Simulation summary

PBEsol predicts that the rhodium iridium oxide RhIr3O8 [Cmmm, No. 65] ((001) biaxial strain, ε_∥ = +2%, ε_⊥ = 0) has a calculated band gap of 0.00 eV. HSE06@PBE predicts that cubic perovskite potassium niobate ((001) in-plane biaxial strain of +1.5%) (remark: doubtful: a single step from semilocal orbitals may not be sound here) has a calculated band gap of 3.33 eV.